Calculated properties

AlN, Ca substituting for Al, charge state -1 by DFT-r2SCAN -> displacement of Ca from the lattice site 0.03 Å
β-Ga2O3, Ca substituting for Ga, Ga_oct site, defect charge -1 by DFT-r2SCAN -> displacement of Ca from the lattice site 0.10 Å